Computed values

[r²SCAN] IrV2Ti (P42/mmc, no. 131): theoretical E_gap with SO coupling = 0.00 eV
[r²SCAN] CoNiIr2 (C2/m): theoretical E_gap with SO coupling = 0.00 eV
[r²SCAN] Pt7ZrGe2 (I4/mmm, no. 139): theoretical E_gap with SO coupling = 0.00 eV
[r²SCAN] AuCa (Pnma, no. 62): theoretical E_gap with SO coupling = 0.00 eV
[r²SCAN] In2Au2Ba7 (Cmmm, no. 65): theoretical E_gap with SO coupling = 0.00 eV
[HSE06] YSbTe (I4/mmm, no. 139): theoretical E_gap with SO coupling = 0.00 eV
[r²SCAN] Pt8Cr2V (Immm, no. 71): theoretical E_gap with SO coupling = 0.00 eV
[r²SCAN] Sn3AuTi5 (Ima2, no. 46): theoretical E_gap with SO coupling = 0.00 eV
[r²SCAN] ZnAgPtPd (P4mm, no. 99): theoretical E_gap with SO coupling = 0.00 eV
[r²SCAN] Ru3Ir (P63/mmc): theoretical E_gap with SO coupling = 0.00 eV
[r²SCAN] BaCoAm2S5 (I4/mcm): theoretical E_gap with SO coupling = 0.00 eV
[r²SCAN] Sn2Pt2Y (P4/nmm, no. 129): theoretical E_gap with SO coupling = 0.00 eV
[r²SCAN] AuAgY (P4/mmm, no. 123): theoretical E_gap with SO coupling = 0.00 eV
[r²SCAN] InAu2Ba2 (C2/c, no. 15): theoretical E_gap with SO coupling = 0.00 eV
[r²SCAN] Au2IrLa6 (P21/c, no. 14): theoretical E_gap with SO coupling = 0.00 eV
[HSE06] Na4TlIn3O8 (R-3m): theoretical E_gap with SO coupling = 2.80 eV